Computed values

transition-state theory on rev-vdW-DF2//r2SCAN+rVV10 predicts that bis(ethylcyclopentadienyl)ruthenium adsorbed on a full inhibitor layer of trichloro(propyl)silane (bound by Si(nPr)Cl3 → SiC3H7Cl* + 2 Cl*; 1.3 per nm²) on clean Ru(0001) (1.57 nm² supercell, gas pressure 10 Pa) (remark: not checked against measurements; with estimated vibrations) has a log10 of the equilibrium fractional coverage by the intact molecule at 250 °C, ignoring reactions of 0.0.
optB88-vdW//rev-vdW-DF2 gives HCN(ads) on NiAl(110) with Al/Ni termination (remark: the same calculation in rev-vdW-DF2 missed its lab check on binding energies) a harmonic-oscillator adsorption free energy at 10 Pa, 200 °C of 0.07 eV, a harmonic-oscillator adsorption free energy at 10 Pa, 300 °C of 0.32 eV and a harmonic-oscillator adsorption free energy at 10 Pa, 400 °C of 0.57 eV.
HSE06-D3(BJ)//r2SCAN+rVV10 with a ωB97M-V cluster correction gives the etch step (*O)2(*SiF)SiF + F(g) → (*O)(*SiF)SiF2 + *O• (F• breaking the Si-O back bond, from the Si side; O inserted in two of its back bonds) on Si(100)-(2×1), with one F on each dimer atom (1.18 nm² cell) (remark: r2SCAN+rVV10 missed its lab check on barriers; a barrierless path may exist; its electronic state is in doubt; semilocal DFT tends to lower or remove radicals' barriers; the saddle covers only a later part of the step) a transition-state energy vs. reactants at infinite separation of -2.69 eV.
transition-state theory on rev-vdW-DF2//r2SCAN+rVV10 gives the reaction C6H13S* + H2 → HexSH + H* at a full inhibitor layer of hexanethiol (bound by HexSH → C6H13S* + ½ H2; 6.1 per nm²) on clean Cu(111) (1.48 nm² supercell, gas pressure 10 Pa) (remark: r2SCAN+rVV10 missed its lab check on layers' densities and losses; a higher saddle may lie on the way) a common logarithm of the net per-site reaction rate in s⁻¹ at 150 °C, competition from other reactions ignored of -10.9, a common logarithm of the net per-site reaction rate in s⁻¹ at 250 °C, competition from other reactions ignored of -8.2, a common logarithm of the net per-site reaction rate in s⁻¹ at 350 °C, competition from other reactions ignored of -6.4 and a common logarithm of the net per-site reaction rate in s⁻¹ at 450 °C, competition from other reactions ignored of -5.1.